Calculated properties

the aqueous equilibrium [Hg(C2O4)(H2O)3] ⇌ [Hg(C2O4)(OH)(H2O)]⁻ + H2O + H⁺, ligand, in any protonation state: oxalate; ωB97M-V/C-PCM//B3LYP-D4 with no outer waters and a literature proton hydration energy (remark: the same calculation in ωB97M-V/SMD missed its lab check); −log₁₀ Ka (T = 25 °C): -1.6
the reaction HCOOH* → COOH* + H* on Ru(10-15) precovered with 1.2 chd per nm², 1.69 nm² cell, chd: 1,3-cyclohexadiene; harmonic transition-state theory on optB88-vdW//rev-vdW-DF2 (remark: the same calculation in rev-vdW-DF2 missed its lab check on clean surfaces' barriers; the saddle is mainly another motion than the bond's breaking); log10(kf/s⁻¹) at 200 °C: 11.6; log10(kf/s⁻¹) at 300 °C: 11.9; log10(kf/s⁻¹) at 400 °C: 12.1; log10 of the site-normalized backward rate constant in s⁻¹ at unit coverages, 300 °C: 5.7
clean Ir(111), ordered monolayer of the phosphonic acid C11H23O3P (R-PO(OH)2 → RPO3H* + ½ H2, R = undec-10-enyl), Γ = 5.24 molecules nm⁻², 1/cell; rev-vdW-DF2; number of gauche defects in the tails: 0 per cell; mean number of adsorbate–substrate bonds: 2 per molecule; mean O_ads–Ir_surf bond length: 2.16 Å
LaAlO3 (amorphous), reaction Al-O + H2 → Al-H + H-O of one molecule with one Al-O bond, reaction at Al in 4-fold O coordination, cleaving a representative 1.78 Å bond to O that is linked to 2 Al and 1 La at 114° and 122° to the cleaved bond; transition-state theory on r2SCAN+rVV10 (remark: not checked against measurements; a learned potential made the glass; other bonds change too; may be several orders of magnitude too high; the search is unsure in glasses with a metal; no tunnelling or back reaction); base-10 logarithm of the per-bond reaction rate in s⁻¹ under equilibrium with the gas phase (p = 1 bar, T = 25 °C): -31.2
the reaction Si2H6* → 2 SiH3* on Si-terminated tetragonal MoSi2(112) precovered with 5.6 I per nm², 1.24 nm² cell; RPBE//rev-vdW-DF2 (remark: not checked against measurements; the surface itself rearranges; the search may have missed a lower arrangement of the layer); ΔEr (each adsorbed species calculated separately): 1.21 eV
w-aluminium nitride, silicon replacing aluminum next to carbon replacing nitrogen (Si_Al–C_N), charge +1, spin 1/2, about Cs symmetry, nucleus: Al with 3 N at 1.86 to 1.87 Å and 1 C at 2.11 Å, 2.11 Å from the atom with the most spin; PBEsol on HSE06 geometries; aluminum-27 nuclear quadrupole coupling eQV_zz/h: 11.9 MHz; integrated spin magnetization in the atom's Voronoi volume: 0.064 electrons
SiH2Cl(ads) on Si-terminated t-WSi2(112) with preadsorbed Si (14.5 nm⁻²), 1.24 nm² of surface per periodic cell; rev-vdW-DF2 (remark: this method missed its lab check on clean surfaces; the surface itself rearranges; the search may have missed a lower arrangement of the layer); formation energy E_f with respect to gaseous SiH4, HCl and H2: -1.88 eV; adsorption energy relative to that on the clean surface (positive = destabilized): -0.18 eV
reaction Co(iPr-amd)2* + H* → Co(iPr-amd)* + HiPr-amd* on Co/Si-terminated CoSi(100) precovered with 10.2 H per nm², 1.56 nm² cell, HiPr-amd: N,N'-diisopropylacetamidine, iPr-amd: N,N'-diisopropylacetamidinate; r2SCAN+rVV10//rev-vdW-DF2 (remark: the same calculation in rev-vdW-DF2 missed its lab check on clean surfaces' barriers; the energy of spin polarization is rev-vdW-DF2's; close to its periodic image, so may depend on the cell's size; the barrier may be far too high, as the path may not begin at the reactant's lowest pose; the slab's lower magnetic state isn't used); activation energy relative to the separately adsorbed reactants: 1.59 eV
elementary step hfac* + CH3OH* → H(hfac)* + CH3O* over Rh(100), Hhfac: hexafluoroacetylacetone (enol), hfac: hexafluoroacetylacetonate; harmonic transition-state theory on r2SCAN+rVV10//rev-vdW-DF2 (remark: the same calculation in rev-vdW-DF2 missed its lab check on barriers; a lower minimum lies just before the saddle); log10 of the forward rate coefficient in s⁻¹ per surface site at 200 °C, for unit coverages of the reactants: 13.0; log10 of the forward rate coefficient in s⁻¹ per surface site at 300 °C, for unit coverages of the reactants: 13.1; log10 of the forward rate coefficient in s⁻¹ per surface site at 400 °C, for unit coverages of the reactants: 12.8
cleavage of the Ge–O bond by aqueous OH⁻ in the Ge(OH)3-OGe(OH)3 cluster model of GeO2, no added explicit water, 1 mol L⁻¹ etchant, associative reaction path; ωB97M-V/SMD//B3LYP-D4 (remark: this method missed its lab check; with so few waters the barrier may be far off); activation free energy at 25 °C (largest rise from the reactants or any earlier minimum): 33.5 kJ mol⁻¹; log10 of the Eyring rate constant per bond (s⁻¹) at 25 °C and 1 M etchant: 6.9
Pt_i in amorphous Si3N4, charge q = 0, average of all cells; DFT-r2SCAN (remark: not checked against measurements; a learned potential made the glass; the guest binds to a flaw of the glass in some cells; a lower path may be missing; the glass settles at the lowest site, which raises the barrier); migration barrier over 10 Å from the lowest-energy site: 3.91 eV
cleavage of adsorbed RuCl4 to adsorbed RuCl3 plus adsorbed Cl on Ru/Si-terminated CsCl-type RuSi(110) precovered to 16.5 Ru per nm², 0.97 nm² of surface per periodic cell; harmonic transition-state theory on RPBE//rev-vdW-DF2 (remark: the program warned about an electronic state; an adsorbed state may be short-lived; it may split as it lands; may be too fast, as any rise to the separated fragments isn't counted); log10(kf/s⁻¹) at 200 °C: 12.3; log10(kf/s⁻¹) at 300 °C: 12.4; log10(kf/s⁻¹) at 400 °C: 12.5
o-hafnium dioxide (space group No. 29), native oxygen interstitial next to titanium replacing hafnium (O_i–Ti_Hf), charge -1, spin 1/2, about C1 symmetry, nucleus: Hf with 8 O at 2.08 to 2.46 Å, 2.09 Å from the atom with the most spin; r2SCAN on HSE06 geometries (remark: this charge is never the stable one; the electron may be partly the host's own); integrated spin magnetization in the atom's Voronoi volume: -0.011 electrons
SiH3 on the CH3-modified NiSi2(111) slab (silicon termination, initial CH3 surface density 5.2 per nm²), 1.15 nm² of surface per periodic cell; rev-vdW-DF2 (remark: this method missed its lab check on clean surfaces); reaction energy of formation from gaseous SiH4 and gaseous H2: -0.44 eV; adsorption energy relative to that on the clean surface (positive = destabilized): 0.21 eV
amorphous organosilicate dielectric (SiCOH) averaging 0.33 methyl groups per silicon atom (simulated as Si30C10O55H30), reaction Si-O + HBr → Si-Br + H-O of one molecule with one Si-O bond, in the transition-state structure for one 1.62 Å bond of the attacked SiO4 unit, selected for a low-energy TS, the leaving O bridging 2 Si at an angle of 122°; r2SCAN+rVV10 (remark: the glass is a bond-switching model; the attacked bond doesn't fully break); distance between the attacked Si and the leaving O: 1.79 Å; r(Si_attacked–Br_molecule): 2.84 Å; Br(molecule)–H(transferred) distance: 1.88 Å; d(O_leaving–H_transferred): 1.06 Å
pristine (10-10) facet of β-phase Si3N4, C atom (in C6H17HfN3; bonded to 3 H and N; 4.6 Å above the adsorbate-free surface's top heavy atom; one of 3 alike) of reacted Hf(NMe2)4 (split into C6H17HfN3 (on N and Si), H (on N) and C2H6N (on Si)), surface concentration Γ = 0.76 nm⁻²; HSE06 ΔSCF on r2SCAN+rVV10 geometries (remark: its lab check passed, but had no case like this; other products may be lower); C 1s BE (vs. E_vac of the adsorbate-free surface, one-point calibration to experiment): 292.44 eV